{"compound": "chalcopyrite AgGaS2", "space_group": "I-42d", "system": "Na substituting for Ag, 1 in 8", "method": "PBE+D3(BJ)", "remark": "doubtful: it includes the strain energy of another functional's geometry", "ΔE_sub [eV]": -1.78}
{"compound": "Ag1 Cu1 La1 (11-20) surface", "space_group": "P-6m2, hexagonal", "system": "6.9 Å slab", "method": "GGA-PBE", "E_surf [J m⁻²]": 0.99}